{"compound": "unsupported 6-cation-layer HfO2 (010) slab cleaved from the monoclinic P21/c phase", "system": "with 2 × (O replaced by 2 F) on each face per 26 Å² cell", "method": "one-shot HSE06 on r2SCAN+rVV10 orbitals and geometries", "remark": "this method missed its lab check; the k-mesh can miss a band edge", "ionisation energy (from the bulk band edge, mean of both faces) [eV]": 9.82}
{"compound": "unsupported 10-cation-layer ZrO2 (110) slab cleaved from the monoclinic P21/c phase", "system": "bare", "method": "r2SCAN+rVV10", "remark": "not checked against measurements; the k-mesh can miss a band edge", "ionisation energy (mean of both faces) [eV]": 6.04, "electron affinity (mean of both faces) [eV]": 1.86, "theoretical band gap (counting any surface states) [eV]": 4.19}
{"compound": "unsupported 6-cation-layer Hf0.5Zr0.5O2 (010) slab cleaved from the monoclinic P21/c phase", "system": "Hf and Zr in alternate planes, 2×1 cell, bare", "method": "one-shot HSE06 on r2SCAN+rVV10 orbitals and geometries", "remark": "this method missed its lab check; the k-mesh can miss a band edge", "ionisation energy (from the bulk band edge, mean of both faces) [eV]": 8.90}
{"compound": "isolated slab of 5 cation layers cut parallel to the (001) plane of β-Ga2O3 (space group C2/m)", "system": "indexed on a 12.2 × 3.0 × 5.8 Å cell, bare", "method": "one-shot HSE06 on r2SCAN+rVV10 orbitals and geometries", "remark": "not checked against measurements; the k-mesh can miss a band edge", "ionisation energy (face with the higher vacuum level) [eV]": 7.97, "ionisation energy (face with the lower vacuum level) [eV]": 7.82, "electron affinity (face with the higher vacuum level) [eV]": 5.17, "electron affinity (face with the lower vacuum level) [eV]": 5.02, "theoretical band gap (counting any surface states) [eV]": 2.80}
{"compound": "free-standing brookite TiO2(111) slab with 2 cation layers", "system": "indexed on a 9.2 × 5.4 × 5.1 Å cell, bare", "method": "one-shot HSE06 on r2SCAN+rVV10 orbitals and geometries", "remark": "this method missed its lab check; the k-mesh can miss a band edge", "ionisation energy (from the bulk band edge, face with the higher vacuum level) [eV]": 8.09, "ionisation energy (from the bulk band edge, face with the lower vacuum level) [eV]": 7.98}